Calculated properties

Task: estimate the HSE06 result for Ga on In's site next to a vacancy of In in bixbyite In2O3 in Ia-3 (on the In site with 6 O neighbours at a mean 2.19 Å and the In site with 6 O neighbours at a mean 2.19 Å, net spin 0 μB at charge -1 and 1 μB at charge -2, in a metastable form at charge -1) (remark: a lower electronic state was found; one charge is never the lowest (negative U); one vibration describes it poorly; from an extrapolated curve; such barriers missed their lab check, and real ones can be far lower).
Answer: Marcus barrier for electron capture in charge state -1 0.61 eV

Task: estimate the PBE0-D3(BJ) on r2SCAN+rVV10 geometries result for the reaction Na-O + NH3 → Na-NH2 + H-O of one molecule with one Na-O bond in Na2Si2O5 in non-crystalline form (at one typical 2.28 Å bond of the attacked NaO5 unit, leaving-group O attached to 1 Si and 3 Na, its other bonds at 86°, 99° and 134° to this one) (remark: barely checked against measurements; a learned potential made the glass; other bonds change too; probably about 0.2 eV too low, to judge by coupled cluster on molecules; the search is unsure in glasses with a metal; includes a lasting rearrangement of the glass).
Answer: ΔE‡ (relative to the separated gas molecule and glass) 1.68 eV

Q: What does LAK on r2SCAN geometries give for an In atom (bonded to 5 O at 2.03 to 2.49 Å) in In-Ga-O in the amorphous phase (In:Ga at. ratio 1:1) (sample 7, generated by quenching, no defect introduced) (remark: such values missed their lab check, which had only other elements; a learned potential made the glass)?
A: The ¹¹⁵In quadrupolar coupling constant C_Q is 252 MHz.

Q: What does HSE06 on r2SCAN geometries give for an O atom (bonded to 3 Ga; 3.14 Å from the defect) at interstitial H (charge +1; as a hydroxyl; nearest metals Ga at 2.5 Å, In at 2.6 Å, Ga at 2.7 Å, Ga at 2.8 Å and In at 3.2 Å) in In-Ga-O in the amorphous phase (In:Ga at. ratio 1:2) (remark: such values missed their lab check; a learned potential made the glass)?
A: The ¹⁷O quadrupolar coupling constant C_Q is 5.62 MHz.

Q: What does ωB97M-V/C-PCM//B3LYP-D4 with no outer waters give for the ligand substitution reaction of [VO(H2O)5]²⁺ with C6H5O7³⁻ that produces [VO(C6H5O7)(H2O)2]⁻ and 3 H2O in aqueous medium (ligand, in any protonation state: citrate) (remark: the same calculation in ωB97M-V/SMD missed its lab check)?
A: The log10 K_assoc at T = 25 °C is 45.0.

Q: What does HSE06 give for N-vacancy defect near the interface between HfO2 and GaN(0001) (in GaN, 3.5 Å from interface 2 (GaN (000-1), N face, against HfO2), 4 Ga neighbours) (remark: one site in one model; a metastable level; this method missed its lab check; includes rebonding)?
A: The defect transition level above the valence band of GaN for charge +3 → +2, without lattice relaxation after the transition is 1.89 eV, the E_relax after vertical transition (+3 → +2) is 1.04 eV, the defect transition level above the valence band of GaN for charge +2 → +3, without lattice relaxation after the transition is -0.12 eV, the E_relax after vertical transition (+2 → +3) is 0.98 eV and the ΔQ = (Σ m_i ΔR_i²)^½ between charge states +3 and +2 is 4.0 amu^½ Å.

Q: What does r2SCAN+rVV10 give for the point defect Pd_Ge in cristobalite-like GeSe2 in I-42d (remark: this charge state isn't settled)?
A: The Bader charge of the Pd atom in charge state +1 is 0.25 e and the Bader charge of the Pd atom in charge state 0 is 0.24 e.

Q: What does RPBE ΔSCF on r2SCAN+rVV10 geometries give for a C atom (in C2H6Si; bonded to 3 H and Si; one of 2 alike) of the adsorbed product of the step SiMe3* → SiMe2* + Me* (earlier: SiMe3(NMe2) dissociates at its bond to NMe2) on pristine platinum (111) substrate (areal coverage of 0.94 per square nanometer) (remark: its lab check passed, but had no case like this; the program warned about the relaxation's electronic state; the product may have lower forms)?
A: The C 1s binding energy (referenced to the Fermi level, calibrated to one measured line) is 283.53 eV.

Task: estimate the r²SCAN result for an In atom (neighbours O at 2.12, 2.17, 2.20, 2.23 and 2.48 Å; H at 1.83 Å; nearest metal In at 3.23 Å; 1.83 Å from the defect) at interstitial H (charge -1; as H on metal; nearest metals In at 1.8 Å, In at 2.0 Å, In at 3.0 Å, In at 3.4 Å and Ga at 3.5 Å) in amorphous In-Ga oxide (In:Ga = 2:1) (remark: not checked against measurements; a learned potential made the glass; usually not the lowest form at this charge; includes a lasting rearrangement of the glass; without the cell's charged background, about 0.2 eV higher per unit of positive charge; with the core hole its sign may differ).
Answer: initial-state indium 1s core-electron binding energy minus its mean value in the film without defects 0.29 eV and initial-state In 1s core-level shift (CLS) from the same atom's binding energy in the pristine structure 0.18 eV

Task: estimate the PBEsol ΔSCF on r2SCAN+rVV10 geometries result for a C atom (in C2H8N, which has no bond to the surface; bonded to 3 H and N; one of 2 alike) of reacted HNMe2 (turned into C2H8N (with H from the slab, with no bond to the surface)) on Al2O3(0001) (α phase, hydroxylated, terminal OH: 5.1 nm⁻², bridging OH: 5.1 nm⁻²) (areal coverage of 0.73 per square nanometer) (remark: not checked against measurements; other products may be lower).
Answer: core-level C 1s binding-energy shift relative to C bonded to 3 H and N in gaseous HNMe2 1.01 eV

Task: estimate the r2SCAN+rVV10//rev-vdW-DF2 result for RuF5(ads) on RuAl(100) (Al-term., 4.7 C2H5/nm² preadsorbed) (1.07 nm² surface supercell) (remark: the same calculation in rev-vdW-DF2 missed its lab check on clean surfaces; the layer rearranges into a higher form than its reference, and a lower one may exist; it may split as it lands).
Answer: adsorbate binding energy (negative = attractive) -8.20 eV and adsorption energy penalty vs. the clean surface (positive = weaker binding) 1.01 eV

Q: What does TASK give for a near-interface Ge dangling bond with three Ge back-bonds at GeO2/Ge(111) (in the germanium, 0.8 Å away from interface 2) (remark: one site in one model; one charge is only metastable; the same calculation in HSE06 failed its lab check on Si and SiC)?
A: The (+1/0) charge transition level above the Ge VBM is -0.49 eV.

Task: estimate the binary-encounter-Bethe (BEB) theory on G0W0 levels//ωB97X-D3(BJ) result for gaseous SnCl3(OEt) (name: trichloro(ethoxo)tin) (remark: not checked against measurements).
Answer: total ionisation cross section σ_ion for 100 eV electrons 19.8 Å², total ionisation cross section σ_ion for 200 eV electrons 15.5 Å², total ionisation cross section σ_ion for 500 eV electrons 8.97 Å² and total ionisation cross section σ_ion for 1000 eV electrons 5.40 Å²

Q: What does r²SCAN give for Ta at the Ir(111)/3C-SiC(111) coincidence interface with Si-terminated SiC (on the most strongly compressed Ir site, 0.77 nm²/solute, 4:3 matched surface cells, rotated 30°, SiC strained by 1.9%/1.9%) (remark: not checked against measurements; an idealized interface, with no sites tried inside the SiC)?
A: The segregation energy relative to a substitutional site in bulk Ir (negative = favorable segregation) is -0.09 eV.

Task: estimate the PBEsol on HSE06 geometries result for an O vacancy (charge 0; 6.2 Å into the amorphous SiO2 from the interface; nearest its centre are Si at 1.4 Å, Si at 1.4 Å and O at 2.3 Å) in a stack of layer of (001)-oriented m-HfO2 with an amorphous SiO2 underlayer (remark: atoms' shifts narrowly missed their lab check; one small model of the interface).
Answer: mean initial-state Si 2p core-level shift (CLS) in binding energy due to the defect for 2 atoms at 1.4 Å from its centre -0.19 eV, initial-state O 1s binding energy shift due to the defect, for a single atom 2.3 Å from the defect centre 0.11 eV, mean initial-state O 1s core-level shift (CLS) in binding energy due to the defect for 2 atoms at 2.4 Å from its centre 0.07 eV, initial-state O 1s binding energy shift due to the defect, for a single atom 2.5 Å from the defect centre 0.05 eV, mean initial-state O 1s core-level shift (CLS) in binding energy due to the defect for 2 atoms at 2.6 Å from its centre -0.07 eV and defect-induced Si 2p core-level binding energy shift (initial-state approximation, single atom at 3.3 Å from the defect centre, lower-valued of 2 groups there) -0.09 eV

Task: estimate the r2SCAN+rVV10 result for one Ar atom in amorphous AlN (at one cell's bottleneck, in a ring of 6 Al and 6 N atoms, centred 1.68 Å from the nearest atom of the undisturbed glass, closest contact Ar to N 2.36 Å) (remark: a learned potential made the glass; bonds of the glass change; a lower path may be missing).
Answer: length of the activated jump 2.0 Å, maximum net displacement of a glass atom in the jump over the barrier 1.2 Å, migration energy E_m for that individual jump from its shallower side, computed with coarser settings 1.10 eV and migration energy E_m for that individual jump from its deeper side, computed with coarser settings 1.18 eV

Task: estimate the optB86b-vdW result for a bilayer of H-WSTe (S-W-Te from the bottom) midway between AbA BaB and AbA CbC stacking (site letters run upward through the stack, cations lowercase and anions uppercase) (remark: not checked against measurements; rough, as the gap is nearly or fully closed).
Answer: electrostatic potential offset between vacuum plateaus (top minus bottom) 2590.4 mV

Task: estimate the HISS result for H_i–Cu_Zn in zincite (ZnO) (total magnetization (μB): 1 for q = +1, 0 for q = 0) (remark: this method missed its lab check).
Answer: (+/0) charge transition level above the VBM 2.17 eV and (+/0) charge transition level below the CBM 1.30 eV

Task: estimate the CCSD(T)//ωB97X-D3(BJ) result for the protolytic elimination of HCl from ZrCl2F2 + HF to form ZrClF3 in the gas phase (remark: the same calculation in ωB97M-V missed its lab check on transition metals' reaction enthalpies).
Answer: ΔH of reaction at 298 K -21.0 kJ/mol

Task: estimate the HSE06 on r2SCAN geometries result for Y-substituted AlN (P63mc, Al-site dopant fraction 2.78%, dopant concentration 1.3×10²¹ cm⁻³) (neutral dopants in a periodic supercell, undoped r2SCAN lattice parameters, without SOC) (remark: not checked against measurements).
Answer: change in VBM energy due to doping, with the host atom cores as reference -0.050 eV, unfolded spectral weight of the valence band maximum 97 %, atom-projected weight of Y at the valence band edge E_V 2.2 %, host-core-aligned shift of the conduction band minimum (CBM) with doping -0.044 eV, unfolded spectral weight of the conduction band minimum 96 % and Y-projected weight of the conduction-band edge 2.9 %

Q: What does transition-state theory on r2SCAN+rVV10 with PBEsol's prefactor give for a single In adatom on Mo(100) (remark: this method missed its lab check on barriers; the slab's magnetism may be an artefact)?
A: The rate constant k_hop(25 °C) per path, easiest direction is 0.069 s⁻¹, the rate constant k_hop(100 °C) per path, easiest direction is 39 s⁻¹, the rate constant k_hop(250 °C) per path, easiest direction is 54000 s⁻¹ and the rate constant k_hop(400 °C) per path, easiest direction is 3e+06 s⁻¹.

Task: estimate the LAK ΔSCF on r2SCAN geometries result for a Ga atom (neighbours O at 1.81, 1.87 and 1.87 Å; H at 1.56 Å; nearest metal Ga at 3.04 Å; 1.56 Å from the defect) at an O vacancy holding one H (charge -1; as H on metal; the missing O was bonded to 2 In and 2 Ga; nearest metals Ga at 1.8 Å, In at 2.3 Å, In at 2.6 Å, Ga at 3.4 Å and Ga at 3.5 Å) in amorphous In-Ga oxide (In:Ga = 3:1) (remark: not checked against measurements; a learned potential made the glass; the structure isn't a minimum in HSE06; it may ionize in a larger cell; metals trap two of the electrons, and in HSE06 such forms are almost never as stable as charge +1; includes a lasting rearrangement of the glass; without the cell's charged background, about 0.2 eV higher per unit of positive charge).
Answer: Ga 2p core-level binding energy shift relative to the Ga average in the defect-free film -0.17 eV

Q: What does r2SCAN+rVV10//rev-vdW-DF2 give for the SiH3SiH2SiH2* → SiH2SiH2* + SiH3* step on the ScSi(010) slab with Sc and Si in its terminating layer (bulk axis order c < a < b) (remark: not checked against measurements; an adsorbate has partly split)?
A: The ΔE_rxn (species adsorbed separately) is -0.58 eV.

Task: estimate the RPBE result for DB_Si (Ge2Si back-bond configuration) near the Si0.75Ge0.25(001)/SiO2/HfO2 interface (Si0.75Ge0.25 at the in-plane lattice constant of Si) (0.6 Å into the Si0.75Ge0.25 from interface 4, the lower (001) face of Si0.75Ge0.25 against SiO2, total charge 0, reaction: Si-H + H2O → Si-OH + H2) (remark: one path at one site in one model; not checked against measurements).
Answer: reactant-state energy measured from the neutral passivated site and a gas-phase H2O molecule at infinite separation 0.91 eV, transition-state energy E_TS referenced to the isolated neutral passivated dangling bond and H2O(g) 2.42 eV and energy of the final state with respect to the neutral passivated site alone and a free H2O molecule 0.88 eV